DFT results

formula  space group  case  functional  remark  result
beta-Si<sub>3</sub>N<sub>4</sub>  P6<sub>3</sub>/m, hexagonal  complex formed by C incorporated on the N sublattice and a Si-on-N antisite defect (C<sub>N</sub>–Si<sub>N</sub>), charge +1, spin 1/2, on the N site with 3 Si at a mean 1.73 Å and the N site with 3 Si at a mean 1.73 Å, about C1 symmetry, nucleus: N with 3 Si at 1.69 to 1.75 Å, 3.04 Å from the atom with the most spin  r²SCAN on HSE06 geometries  this charge is never the stable one  ¹⁴N quadrupole coupling constant e²qQ/h -1.67 MHz; spin-up minus spin-down electron count in the atom's Voronoi cell 0.092 electrons
wurtzite AlN  -  complex formed by Ga incorporated on the Al sublattice and Ge incorporated on the Al sublattice (Ga<sub>Al</sub>–Ge<sub>Al</sub>), charge 0, spin 1/2, about Cs symmetry, nucleus: N with 4 Al at 1.88 to 1.89 Å, 4.8 Å from the atom with the most spin  DD-PBE0 on HSE06 geometries  this charge is never the stable one  ¹⁴N quadrupole coupling constant e²qQ/h -0.15 MHz; spin-up minus spin-down electron count in the atom's Voronoi cell 0.010 electrons
wurtzite GaN  P6<sub>3</sub>mc, hexagonal  complex formed by Mn incorporated on the Ga sublattice and P incorporated on the N sublattice (Mn<sub>Ga</sub>–P<sub>N</sub>), charge 0, spin 2, about C3v symmetry, nucleus: N with 4 Ga at 1.98 to 2.01 Å, 2.65 Å from the atom with the most spin  r²SCAN on HSE06 geometries  -  ¹⁴N quadrupole coupling constant e²qQ/h 0.48 MHz; spin-up minus spin-down electron count in the atom's Voronoi cell 0.011 electrons
sinoite (Si<sub>2</sub>N<sub>2</sub>O)  -  Co incorporated on the Si sublattice (Co<sub>Si</sub>), charge 0, spin 5/2, about C1 symmetry, nucleus: N with 2 Si at 1.71 to 1.72 Å and 1 Co at 1.84 Å, 1.84 Å from the atom with the most spin  HSE06  the sign means little, as η is near 1  ¹⁴N quadrupole coupling constant e²qQ/h 0.27 MHz; electric field gradient asymmetry parameter 0.96
h-BN  -  complex formed by Be incorporated on the B sublattice and a N-site vacancy (Be<sub>B</sub>–V<sub>N</sub>), at the measured lattice, charge +1, spin 1/2, about Cs symmetry, nucleus: N with 3 B at 1.38 to 1.48 Å, 1.38 Å from the atom with the most spin, mean of 2 alike, the higher in isotropic coupling's size of 2 such  PBEsol on HSE06 geometries  this charge is never the stable one; the sign means little, as η is near 1  ¹⁴N quadrupole coupling constant e²qQ/h 0.44 MHz